Calculated properties

monoclinic SnSeTe (P21/m, monoclinic) / r2SCAN+rVV10 / a: 6.225 Å / unit cell dimension b: 4.104 Å / c lattice constant: 7.085 Å / mass density: 6.111 g/cm3 / nearest-neighbor distance averaged over all atoms: 2.802 Å / mean separation ⟨d⟩ between selenium and its 3 closest neighbors: 2.732 Å